First-principles data

Crystal & Symmetry & Theory & Total magnetic moment per atom [μB/atom] \\
\hline
rhombohedral Li₂CaSnGeTe₃Se & R3m & HSEsol & 0.0 \\